RPBE//rev-vdW-DF2 gives cyclo-[CH2CH2CH2CH2CH2CH] on Al-terminated RuAl(100) (remark: the same calculation in rev-vdW-DF2 missed its lab check) a formation energy (against CH4(g) and H2(g)) of 5.26 eV. PBE0-D3(BJ) on r2SCAN+rVV10 geometries predicts that one NH3 molecule in amorphous sp²-bonded BN (remark: not checked against measurements; the glass is a bond-switching model; for the intact gas, which may also react with the glass; in some cells a lower path may be missing, or the barrier is only a lower bound for its path, or one of the path's saddles is unconfirmed, so the barrier may be too low, or counted from a lower form of the glass) has a barrier to diffusion (highest point of the easiest path through the glass, relative to the lowest site, median over 5 cells) of 4.24 eV. r2SCAN+rVV10 predicts that the reaction OH* + aniline → NHPh* + H2O on amorphous Ta2O5 surface with an OH density of 4.7 nm⁻² (1.27 nm² cell) (remark: not checked against measurements; one patch of a glass that a learned potential made; the slab has a lower form) has a reaction energy (from the separated reactants to the adsorbed products) of -0.42 eV, a reaction energy (from the separated reactants to the separated products) of 0.22 eV and a desorption energy of the gaseous product of 0.64 eV. HSE06-D3(BJ)//r2SCAN+rVV10 gives the reaction In* + 3 F* + 2 SiI4(g) → In vacancy + InFI2(g) + 2 SiFI3(g) at a top In atom (originally bonded to 3 O and 3 F) on fluorinated bixbyite In2O3(111), with 3.4 F per nm² (1.78 nm² cell) (remark: r2SCAN+rVV10 missed its lab check on which materials etch) an overall reaction energy per atom removed of 3.19 eV. harmonic transition-state theory on r2SCAN+rVV10//rev-vdW-DF2 gives the reaction Ti(CH3)I3* + H* → TiI3* + CH4* on Al-terminated γ-TiAl(110) (remark: the same calculation in rev-vdW-DF2 missed its lab check on barriers; the slab's lower magnetic state isn't used) a log10 of the forward rate constant in s⁻¹ (200 °C, per site at unit coverages) of -3.8, a log10 of the forward rate constant in s⁻¹ (300 °C, per site at unit coverages) of -0.8, a log10 of the forward rate constant in s⁻¹ (400 °C, per site at unit coverages) of 1.3 and a log10 of the backward rate constant in s⁻¹ (300 °C, per site at unit coverages) of -2.5. r2SCAN+rVV10 predicts that a free-standing (100) film of 6 cation layers cut from polar orthorhombic (Pca21) Hf0.5Zr0.5O2 (polar axis c, Hf and Zr in alternate planes, 1×2 cell, bare, doped with 1 Ge for Hf per 51 Å² cell, dopants in the middle layers) (remark: not checked against measurements; includes the doped film's leaving its phase) has a mean effective coordination number of Ge of 4.0, a mean bond length of Ge of 1.783 Å, a mean Bader charge of Ge of 2.46 e and a mean change in the bond vectors far from the dopants of 0.27 Å. rev-vdW-DF2 predicts that SiH3CH3 adsorbed on Si-terminated tetragonal WSi2(112) has a zero-point energy change on adsorption of 0.01 eV, a net Bader charge on the adsorbate of -0.03 e, a work function change on adsorption (one adsorbate per 1.24 nm²) of -0.08 eV and a highest harmonic wavenumber of the adsorbate of 3022 cm-1. scalar-relativistic r2SCAN predicts that an isolated neutral K–Sn atom pair (lowest electronic state found, the interaction energy over the bare nuclei's repulsion) (remark: not checked against measurements) has a screening function (0.25 Å apart) of 0.180, a screening function (0.3 Å apart) of 0.144, a screening function (0.35 Å apart) of 0.113, a screening function (0.4 Å apart) of 0.0907, a screening function (0.45 Å apart) of 0.0741 and a screening function (0.5 Å apart) of 0.0616. r2SCAN+rVV10 gives a freestanding (001)-oriented Hf0.5Zr0.5O2 thin film 4 cation layers thick, cut from the ferroelectric orthorhombic Pca2_1 phase (polar axis c, Hf and Zr in alternate planes, bare, faces named by its polarization as cut) (remark: not checked against measurements; the film left that phase as it relaxed, and what it became depends on the search) an excess stress per face along the cell's 5.04 Å edge (positive if tensile) of 1.53 N/m, an excess stress per face perpendicular to the cell's 5.04 Å edge (positive if tensile) of 4.35 N/m and a magnitude of the shear excess stress per face along the cell's 5.04 Å edge of 5.57 N/m. DD-r2SCAN predicts that a vacant In site in zinc-blende InP (space group F-43m) (net spin 1 μB at charge -2 and 0 μB at charge -3) has a transition level above valence band (-2/-3) of 0.98 eV and a transition level below conduction band (-2/-3) of 0.49 eV. PBEsol ΔSCF on r2SCAN+rVV10 geometries predicts that a Cl atom (in Cl5Si2; bonded to Si, and to Zn of the surface) of reacted Si2Cl6 (split into Cl5Si2 (on O and Zn) and Cl (on Ga)) on bare amorphous InGaZnO4 (coverage 0.86 per nm²) (remark: not checked against measurements; one small patch, and a learned potential made the glass; other products may be lower) has a core-level Cl 2p3/2 binding-energy shift (relative to Cl bonded to Si in gaseous Si2Cl6) of -0.22 eV. r2SCAN-D4//ωB97X-D3(BJ) gives the reaction WCl2(OH)(g) → WCl2(g) + OH(g) (remark: not checked against measurements; a ground state's spin is unsure) a bond dissociation energy at 0 K of 4.84 eV. PBE0-D3(BJ) gives the gas-phase reaction Ru(CO)4(PMe3) → Ru(CO)4 + PMe3 a Ru-P distance to the leaving ligand in the reactant of 2.353 Å, a total Wiberg-Mayer bond order to the leaving ligand of 0.51, a relaxed force constant of the bond that breaks of 176 N/m, a Bader charge on the leaving ligand in the reactant of 0.34 e and an electronic dissociation energy to unrelaxed fragments of 293 kJ/mol. rev-vdW-DF2 gives the CCCCO adsorbate on Mo(110) a shortest bond from adsorbate C to surface Mo of 2.06 Å, a shortest bond from adsorbate O to surface Mo of 2.15 Å, a longest C-C bond length within the adsorbate of 1.41 Å and a C-O bond length within the adsorbate of 1.30 Å. scalar-relativistic ωB97M-V predicts that an isolated neutral N–Sn atom pair (lowest electronic state found, classical scattering by the repulsive part of the potential, by centre-of-mass energy) (remark: not checked against measurements) has a momentum-transfer cross section (at 100 eV) of 2.93 Å², a momentum-transfer cross section (at 300 eV) of 1.69 Å², a momentum-transfer cross section (at 1000 eV) of 0.829 Å² and a momentum-transfer cross section (at 3000 eV) of 0.369 Å². HISS gives silicon dangling bond with two Si neighbors and one O neighbor, near the interface between Si(001) and HfO2 (0.4 Å into the Si from interface 1, the upper (001) face of Si against HfO2, total charge 0, reaction: Si• + HF → Si-F + H) (remark: one path at one site in one model; the released atom ends up bonded, not free; an end point may not be fully relaxed; the path dips below its start; the reactants have a lower arrangement; not checked against measurements) an energy of the initial state relative to the neutral dangling bond alone and HF in the gas of 0.11 eV. ωB97M-V/SMD//B3LYP-D4 with no outer waters gives the aqueous conversion of [In(C2H7NO)(OH)(H2O)3]²⁺ (distorted octahedral, singlet, ligand bound by 1 alcohol OH and 1 amine N, protonated at coordinated alcohol O) to [In(C2H8NO)(OH)2(H2O)3]²⁺ (octahedral, singlet, ligand bound by 1 alcohol OH, protonated at amine N and coordinated alcohol O) (balanced by liquid water; ligand, in any protonation state: ethanolamine) (remark: not checked against measurements) a standard Gibbs energy change at 25 °C of 12.7 kJ/mol. r²SCAN gives Tc incorporated on the Hf sublattice in baddeleyite-type HfO2 (in its lowest form at each charge) (remark: not checked against measurements) a relaxation volume (charge +1, Fermi level at the valence band top) of -5.9 Å³ and a relaxation volume (charge +1, Fermi level at the conduction band bottom) of -5.0 Å³. PBEsol ΔSCF on r2SCAN+rVV10 geometries predicts that an N atom (in C2H11AlHfN3; bonded to 2 H, Al and Hf) of the adsorbed product of the step Hf-N-H* + AlMe3 → Hf-N-AlMe2* + CH4 (earlier: HfCl4 binds at N-H and loses Cl as HCl, then NH3 replaces the grafted group's Cl with NH2, releasing HCl (three times)) on β-Si3N4(0001) termination carrying 6.0 NH2 + 6.0 NH per nm² (coverage 0.67 per nm²) (remark: its lab check passed, but had no case like this; the product may have lower forms) has a core-level N 1s binding energy (from the vacuum level of the adsorbate-free surface, calibrated to one measured line) of 401.90 eV and a core-level N 1s binding-energy shift (relative to the substrate's own line) of 1.35 eV. LAK gives Sb2 Zr1 (space group Pnnm) (r2SCAN structure, axes c < a < b) a product ρλ of resistivity and mean free path (constant mean free path, along a) of 129 ×10⁻¹⁶ Ω m², a product ρλ of resistivity and mean free path (constant mean free path, along b) of 52.3 ×10⁻¹⁶ Ω m², a product ρλ of resistivity and mean free path (constant mean free path, along c) of 78.2 ×10⁻¹⁶ Ω m² and a product ρλ of resistivity and mean free path (constant mean free path, from the conductivity's mean over directions) of 75.6 ×10⁻¹⁶ Ω m². r2SCAN + a Boltzmann size-effect model gives L12 TiRh3 ((110) top surface, current along [001], single crystal with fully diffuse surfaces) (remark: not checked against measurements; its bulk resistivity comes from a calculation that missed its lab check) a square-wire resistivity at 295 K (5 nm wide) of 25.4 μΩ cm, a square-wire resistivity at 295 K (10 nm wide) of 18.7 μΩ cm and a square-wire resistivity at 295 K (20 nm wide) of 15.3 μΩ cm. HSE06 on r2SCAN geometries gives a single Ga impurity atom in H-free SiOC glass with 9% C (Fermi level at mid-gap) (remark: not checked against measurements; the glass is a bond-switching model) a most stable charge state of 1 e. RPBE//rev-vdW-DF2 gives Al(C2H5)I2(ads) on Al3Ti(110) with Al termination (remark: the same calculation in rev-vdW-DF2 missed its lab check on binding energies) a harmonic free energy of adsorption at 10 Pa (200 °C) of 0.45 eV, a harmonic free energy of adsorption at 10 Pa (300 °C) of 0.73 eV and a harmonic free energy of adsorption at 10 Pa (400 °C) of 1.01 eV. r2SCAN+rVV10 predicts that the band of the antisymmetric Si-C stretch of CH3 bonded to Si (mixed with the rock of CH3 bonded to Si; 2 modes per cell) at the reacting site after the step Si-H* + SiMe3(NMe2) → Si-SiMe3* + HNMe2 on H-passivated 4H-SiC(0001) with one H per top-layer Si atom (1.0 nm² cell) (remark: the product may have lower forms) has a mean length of the stretching bonds of 1.882 Å, a Cartesian force constant between the bond's two atoms (along the bond) of 13.3 eV/Å² and a share of the named motion in the band of 58 %. r²SCAN predicts that an In atom (bonded to 6 O; 3.88 Å from the defect) at an O vacancy holding one H (charge -1; as H on metal; the missing O was bonded to 3 Ga; nearest metals Ga at 1.8 Å, Ga at 1.9 Å, Ga at 2.2 Å, Ga at 3.3 Å and Ga at 3.9 Å) in amorphous In-Ga-O with In:Ga = 1:5 (remark: not checked against measurements; a learned potential made the glass; metals trap two of the electrons, and in HSE06 such forms are almost never as stable as charge +1; without the cell's charged background, about 0.2 eV higher per unit of positive charge; with the core hole its sign may differ) has an initial-state In 1s binding-energy shift (relative to its element's mean in the defect-free film) of -0.27 eV and an initial-state In 1s binding-energy shift (relative to the same atom without the defect) of 0.05 eV. scalar-relativistic ωB97M-V gives an isolated neutral O–Sr atom pair (lowest electronic state found, head-on collision, by centre-of-mass energy) (remark: not checked against measurements) a distance of closest approach (at 1 eV) of 1.434 Å, a distance of closest approach (at 3 eV) of 1.375 Å, a distance of closest approach (at 10 eV) of 1.241 Å, a distance of closest approach (at 30 eV) of 1.061 Å, a distance of closest approach (at 100 eV) of 0.846 Å and a distance of closest approach (at 300 eV) of 0.643 Å. r2SCAN-D4//ωB97X-D3(BJ) gives the dissociative attachment process e + LaFCl2 → F⁻ + LaCl2 in the gas phase (remark: not checked against measurements) a thermochemical threshold energy at 0 K of 3.44 eV. r²SCAN gives an O atom (bonded to 4 Zn; 3.46 Å from the defect) at an O vacancy (charge +2; the missing O was bonded to 4 Zn; nearest metals Zn at 2.0 Å, Zn at 2.1 Å, Zn at 2.2 Å, Zn at 2.8 Å and Zn at 3.3 Å) in amorphous mixed oxide of indium, gallium and zinc in the atomic proportions 1:1:4 (remark: not checked against measurements; a learned potential made the glass; without the cell's charged background, about 0.2 eV higher per unit of positive charge; with the core hole its sign may differ) an initial-state O 1s binding-energy shift (relative to its element's mean in the defect-free film) of -0.44 eV and an initial-state O 1s binding-energy shift (relative to the same atom without the defect) of -0.40 eV. harmonic transition-state theory on optB88-vdW//rev-vdW-DF2 predicts that the reaction Al(dmap)(CH3)* → Al(dmap)* + CH3* on Al/Ni-terminated NiAl(110) (dmap: 1-dimethylamino-2-propoxide) (remark: the same calculation in rev-vdW-DF2 missed its lab check on barriers) has a log10 of the forward rate constant in s⁻¹ (200 °C) of 1.0, a log10 of the forward rate constant in s⁻¹ (300 °C) of 3.1, a log10 of the forward rate constant in s⁻¹ (400 °C) of 4.6 and a log10 of the backward rate constant in s⁻¹ (300 °C, per site at unit coverages) of 10.9. rev-vdW-DF2//r2SCAN+rVV10 gives the etch step (*O)3Si(OH) + HF(g) + H2O(g) → (*O)3SiF + H2O(g) + H2O(g) (HF replacing OH, with H2O as the proton's relay) on a-SiO2 (1.4 free OH nm⁻²) (at the Si that starts bonded to O at 1.62, O at 1.64, O at 1.64 and O at 1.66 Å, whose 1.62 Å bond breaks, 1.45 nm² cell) (remark: not checked against measurements; one patch of a glass that a learned potential made; one site of one small amorphous model; other bonds change too; the surface is metastable, as it has a lower form) a reaction energy (from the separated reactants to the separated products) of -0.38 eV, a reaction energy (from the separated reactants to the adsorbed products, before desorption) of -1.11 eV and a desorption energy of both gaseous products of 0.73 eV. ωB97M-V//ωB97X-D3(BJ) gives the reactant complex of the gas-phase reaction WCl5 + Si(NH2)(OSiH3)3 → W(NH2)Cl4 + SiCl(OSiH3)3 (doublet; second reactant: a molecular model of an amino group on oxide; surface modeled: silicon oxynitride) (remark: not checked against measurements; strong spin-orbit coupling is left out) an enthalpy at 298 K relative to the separated reactants of -117.0 kJ/mol. rev-vdW-DF2//r2SCAN+rVV10 gives the reaction N(g) → N(surface) on initially clean Ir(111) after adsorption of 11.8 N atoms per nm² (0.76 nm² cell) (remark: r2SCAN+rVV10 missed its lab check) a mean reaction energy (from zero up to this coverage) of -4.63 eV.